| formula | system | method | remark | result |
|---|---|---|---|---|
| SiHMe3 adsorbed on hydroxylated hexagonal La2O3(0001), with 10.0 OH per nm² | coverage 0.83 per nm², intact | r2SCAN+rVV10 | one of several forms of this termination; the surface is metastable, as it has a lower form | deformation energy of the surface 0.02 eV; deformation energy of the adsorbate 0.02 eV; interaction energy of the deformed adsorbate and surface -0.58 eV; nonlocal dispersion term of the adsorption energy -0.35 eV |
| atomic S adsorbed on bare cubic TaN(100), distorted | surface coverage 0.65 /nm² | r2SCAN+rVV10 | the thin slab distorts; the surface is metastable, as it has a lower form | deformation energy of the surface 1.80 eV; interaction energy of the deformed adsorbate and surface -6.90 eV; nonlocal dispersion term of the adsorption energy -0.10 eV; zero-point energy change on adsorption 0.04 eV; highest harmonic wavenumber of the adsorbate 503 cm-1 |
| CF4 on clean Ru(0001) | adsorbed without dissociation, 0.99/nm² | r2SCAN+rVV10 | - | deformation energy of the surface 0.00 eV; deformation energy of the adsorbate 0.00 eV; interaction energy of the deformed adsorbate and surface -0.24 eV; nonlocal dispersion term of the adsorption energy -0.20 eV; zero-point energy change on adsorption 0.01 eV; highest harmonic wavenumber of the adsorbate 1244 cm-1 |
| CF on clean Co(0001) | adsorbed without dissociation, 1.19/nm² | r2SCAN+rVV10 | - | deformation energy of the surface 0.14 eV; deformation energy of the adsorbate 0.04 eV; interaction energy of the deformed adsorbate and surface -4.91 eV; nonlocal dispersion term of the adsorption energy -0.17 eV; zero-point energy change on adsorption 0.08 eV; highest harmonic wavenumber of the adsorbate 1192 cm-1 |
| adsorbed BCl3 on a-Si2N2O with coverages of 1.7 nm⁻² NH2, 3.4 nm⁻² OH and 3.4 nm⁻² NH | adsorbed without dissociation, 0.85/nm² | r2SCAN+rVV10 | one small patch, and a learned potential made the glass; the surface is metastable, as it has a lower form; a bond of the surface opens | deformation energy of the surface 2.25 eV; deformation energy of the adsorbate 2.09 eV; interaction energy of the deformed adsorbate and surface -5.84 eV; nonlocal dispersion term of the adsorption energy -0.33 eV; zero-point energy change on adsorption 0.03 eV; highest harmonic wavenumber of the adsorbate 1128 cm-1 |
| SiH4 adsorbed on hydroxylated MgO(111), with 13.1 bridging OH per nm² | coverage 1.09 per nm², intact | r2SCAN+rVV10 | - | deformation energy of the surface 0.01 eV; deformation energy of the adsorbate 0.00 eV; interaction energy of the deformed adsorbate and surface -0.20 eV; nonlocal dispersion term of the adsorption energy -0.12 eV; zero-point energy change on adsorption 0.03 eV; highest harmonic wavenumber of the adsorbate 2235 cm-1 |
| amorphous Al2O3 with 7.2 F per nm², with adsorbed O3 | adsorbed without dissociation, 0.90/nm² | r2SCAN+rVV10 | the gap nearly closes, so it's sensitive to the cell and method; one small patch, and a learned potential made the glass; the surface is metastable, as it has a lower form | deformation energy of the surface 0.16 eV; deformation energy of the adsorbate 0.03 eV; interaction energy of the deformed adsorbate and surface -0.98 eV; nonlocal dispersion term of the adsorption energy -0.16 eV; zero-point energy change on adsorption 0.06 eV; highest harmonic wavenumber of the adsorbate 1258 cm-1 |
| CF2 adsorption on chlorinated rutile-phase TiO2(110) (2.6 Cl_t and 2.6 Cl_br per nm²) | adsorbed without dissociation, 0.87/nm² | r2SCAN+rVV10 | the gap nearly closes, so it's sensitive to the cell and method; a bond of the surface opens | deformation energy of the surface 4.96 eV; deformation energy of the adsorbate 0.11 eV; interaction energy of the deformed adsorbate and surface -6.60 eV; nonlocal dispersion term of the adsorption energy -0.18 eV; zero-point energy change on adsorption 0.16 eV; highest harmonic wavenumber of the adsorbate 1774 cm-1 |
| CF adsorbed on fluorinated monoclinic HfO2(-111), with 18.3 F per nm² | coverage 0.76 per nm², intact | r2SCAN+rVV10 | the surface is metastable, as it has a lower form; at best metastable, as a reacted form is lower in r2SCAN+rVV10; a bond of the surface opens | deformation energy of the surface 2.73 eV; deformation energy of the adsorbate 0.01 eV; interaction energy of the deformed adsorbate and surface -3.98 eV; nonlocal dispersion term of the adsorption energy -0.18 eV; zero-point energy change on adsorption 0.12 eV; highest harmonic wavenumber of the adsorbate 1346 cm-1 |
| acetic acid adsorbed on bare In0.5Ga0.5As(110) | coverage 0.69 per nm², intact | r2SCAN+rVV10 | the alloy is an ordered stand-in | deformation energy of the surface 0.15 eV; deformation energy of the adsorbate 0.13 eV; interaction energy of the deformed adsorbate and surface -1.34 eV; nonlocal dispersion term of the adsorption energy -0.23 eV |
| phenol adsorbed on α-cristobalite SiO2(101) with 2.4 OSiMe3 and 2.4 OH per nm² | adsorbed without dissociation, 0.61/nm² | r2SCAN+rVV10 | distant slab atoms move, so it may depend on the cell's size; one of several forms of this termination | deformation energy of the surface 0.17 eV; deformation energy of the adsorbate 0.02 eV; interaction energy of the deformed adsorbate and surface -1.11 eV; nonlocal dispersion term of the adsorption energy -0.40 eV |
| Hf(NEtMe)4 adsorbed on 4H-SiC(0001), with one H on each top Si atom | adsorbed without dissociation, 0.64/nm² | r2SCAN+rVV10 | - | deformation energy of the surface 0.00 eV; deformation energy of the adsorbate 0.03 eV; interaction energy of the deformed adsorbate and surface -0.63 eV; nonlocal dispersion term of the adsorption energy -0.56 eV |
| Hf(MeCp)2Me(OMe) adsorbed on TiN(111), with a full layer of O in the places of the next N, and H on one O in three | adsorbed without dissociation, 0.62/nm² | r2SCAN+rVV10 | an idealized termination | deformation energy of the surface 0.08 eV; deformation energy of the adsorbate 0.17 eV; interaction energy of the deformed adsorbate and surface -1.53 eV; nonlocal dispersion term of the adsorption energy -0.77 eV |
| Hf(NEt2)4 adsorbed on Si(100)-(2×1), with one H on each dimer atom | coverage 0.42 per nm², intact | r2SCAN+rVV10 | - | deformation energy of the surface 0.01 eV; deformation energy of the adsorbate 0.08 eV; interaction energy of the deformed adsorbate and surface -0.85 eV; nonlocal dispersion term of the adsorption energy -0.66 eV |
| adsorbed atomic Cl on clean monoclinic ZrO2(-111) | surface coverage 0.75 /nm² | r2SCAN+rVV10 | - | deformation energy of the surface 2.09 eV; interaction energy of the deformed adsorbate and surface -3.78 eV; nonlocal dispersion term of the adsorption energy -0.20 eV; zero-point energy change on adsorption 0.03 eV; highest harmonic wavenumber of the adsorbate 292 cm-1 |
| HNMe2 adsorbed on bare AlN(10-10) | adsorbed without dissociation, 1.08/nm² | r2SCAN+rVV10 | - | deformation energy of the surface 0.21 eV; deformation energy of the adsorbate 0.09 eV; interaction energy of the deformed adsorbate and surface -2.57 eV; nonlocal dispersion term of the adsorption energy -0.29 eV |
| P(OEt)3 adsorbed on bare Cu(111) | adsorbed without dissociation, 0.67/nm² | r2SCAN+rVV10 | - | deformation energy of the surface 0.06 eV; deformation energy of the adsorbate 0.11 eV; interaction energy of the deformed adsorbate and surface -2.33 eV; nonlocal dispersion term of the adsorption energy -0.78 eV |
| ClF3 adsorbed on bare rutile SnO2(110) | coverage 0.78 per nm², intact | r2SCAN+rVV10 | at best metastable, as a reacted form is lower in r2SCAN+rVV10 | deformation energy of the surface 0.15 eV; deformation energy of the adsorbate 0.38 eV; interaction energy of the deformed adsorbate and surface -1.66 eV; nonlocal dispersion term of the adsorption energy -0.26 eV; zero-point energy change on adsorption 0.03 eV; highest harmonic wavenumber of the adsorbate 740 cm-1 |
| HI adsorbate on NH2/NH-terminated β-Si3N4(0001) (6.0 NH2 nm⁻², 6.0 NH nm⁻²) | adsorbed without dissociation, 0.67/nm² | r2SCAN+rVV10 | at best metastable, as a reacted form is lower in r2SCAN+rVV10 | deformation energy of the surface 0.02 eV; deformation energy of the adsorbate 0.00 eV; interaction energy of the deformed adsorbate and surface -0.29 eV; nonlocal dispersion term of the adsorption energy -0.14 eV; zero-point energy change on adsorption 0.03 eV; highest harmonic wavenumber of the adsorbate 2259 cm-1 |
| HCl on the bare Ge(111) (2×2) adatom–rest-atom surface | adsorbed without dissociation, 0.60/nm² | r2SCAN+rVV10 | - | deformation energy of the surface 0.02 eV; deformation energy of the adsorbate 0.03 eV; interaction energy of the deformed adsorbate and surface -0.36 eV; nonlocal dispersion term of the adsorption energy -0.10 eV; zero-point energy change on adsorption 0.02 eV; highest harmonic wavenumber of the adsorbate 2329 cm-1 |
| BuSH adsorbed on bare β-Mo2N(001) | adsorbed without dissociation, 0.69/nm² | r2SCAN+rVV10 | the surface is metastable, as it has a lower form; at best metastable, as a reacted form is lower in r2SCAN+rVV10 | deformation energy of the surface 0.15 eV; deformation energy of the adsorbate 0.04 eV; interaction energy of the deformed adsorbate and surface -1.82 eV; nonlocal dispersion term of the adsorption energy -0.54 eV |
| EtOH adsorbed on bare RuO2(110) | coverage 0.85 per nm², intact | r2SCAN+rVV10 | the slab's magnetism is unchecked; the slab's magnetism is probably much exaggerated | deformation energy of the surface 0.11 eV; deformation energy of the adsorbate 0.16 eV; interaction energy of the deformed adsorbate and surface -2.13 eV; nonlocal dispersion term of the adsorption energy -0.38 eV |
| WCl5 adsorbed on bare Ir(111) | coverage 0.98 per nm², intact | r2SCAN+rVV10 | - | deformation energy of the surface 0.42 eV; deformation energy of the adsorbate 3.08 eV; interaction energy of the deformed adsorbate and surface -7.26 eV; nonlocal dispersion term of the adsorption energy -1.03 eV; zero-point energy change on adsorption 0.03 eV; highest harmonic wavenumber of the adsorbate 351 cm-1 |
| WF6 adsorbed on a free monolayer of MoS2 | coverage 0.72 per nm², intact | r2SCAN+rVV10 | - | deformation energy of the surface 0.00 eV; deformation energy of the adsorbate 0.00 eV; interaction energy of the deformed adsorbate and surface -0.29 eV; nonlocal dispersion term of the adsorption energy -0.22 eV |
| TaCl5 adsorbed at the bare (110) facet of InP | adsorbed without dissociation, 0.68/nm² | r2SCAN+rVV10 | - | deformation energy of the surface 0.27 eV; deformation energy of the adsorbate 0.86 eV; interaction energy of the deformed adsorbate and surface -2.94 eV; nonlocal dispersion term of the adsorption energy -0.51 eV; zero-point energy change on adsorption 0.00 eV; highest harmonic wavenumber of the adsorbate 381 cm-1 |
| Hf(NMe2)4 adsorbed on bare α-MoO3(010) | adsorbed without dissociation, 0.77/nm² | r2SCAN+rVV10 | the gap nearly closes, so it's sensitive to the cell and method | deformation energy of the surface 0.42 eV; deformation energy of the adsorbate 1.65 eV; interaction energy of the deformed adsorbate and surface -3.91 eV; nonlocal dispersion term of the adsorption energy -0.68 eV |
| TaCl5 adsorbed on OH-terminated amorphous InGaZnO4 (6.9 OH nm⁻²) | adsorbed without dissociation, 0.86/nm² | r2SCAN+rVV10 | one small patch, and a learned potential made the glass; the surface is metastable, as it has a lower form; at best metastable, as a reacted form is lower in r2SCAN+rVV10; a bond of the surface opens | deformation energy of the surface 3.72 eV; deformation energy of the adsorbate 2.22 eV; interaction energy of the deformed adsorbate and surface -8.78 eV; nonlocal dispersion term of the adsorption energy -0.48 eV; zero-point energy change on adsorption 0.02 eV; highest harmonic wavenumber of the adsorbate 382 cm-1 |
| ZrCl4/fluorinated w-ZnO(10-10) (11.9 F nm⁻²) | adsorbed without dissociation, 0.75/nm² | r2SCAN+rVV10 | the surface is metastable, as it has a lower form; at best metastable, as a reacted form is lower in r2SCAN+rVV10; a bond of the surface opens | deformation energy of the surface 4.01 eV; deformation energy of the adsorbate 2.86 eV; interaction energy of the deformed adsorbate and surface -9.37 eV; nonlocal dispersion term of the adsorption energy -0.80 eV; zero-point energy change on adsorption 0.04 eV; highest harmonic wavenumber of the adsorbate 514 cm-1 |
| SiH(NMe2)3 adsorbed on Si0.5Ge0.5(100)-(2×1), with one H on each dimer atom | adsorbed without dissociation, 0.82/nm² | r2SCAN+rVV10 | one random arrangement of the alloy | deformation energy of the surface 0.01 eV; deformation energy of the adsorbate 0.03 eV; interaction energy of the deformed adsorbate and surface -0.62 eV; nonlocal dispersion term of the adsorption energy -0.50 eV |
| AlMe3 adsorbed on fluorinated bixbyite Y2O3(111), with 3.1 bridging F per nm² | adsorbed without dissociation, 0.52/nm² | r2SCAN+rVV10 | - | deformation energy of the surface 0.32 eV; deformation energy of the adsorbate 0.60 eV; interaction energy of the deformed adsorbate and surface -3.48 eV; nonlocal dispersion term of the adsorption energy -0.40 eV |
| GaEt3 adsorbed on bare Mo(110) | adsorbed without dissociation, 0.89/nm² | r2SCAN+rVV10 | at best metastable, as a reacted form is lower in r2SCAN+rVV10 | deformation energy of the surface 0.21 eV; deformation energy of the adsorbate 0.67 eV; interaction energy of the deformed adsorbate and surface -3.32 eV; nonlocal dispersion term of the adsorption energy -0.84 eV |